DFT-r2SCAN gives Rb2Li2ZrS4 [C2/m] a conduction-band effective mass along b of 0.31 m₀ and an electron effective mass along c of 0.88 m₀.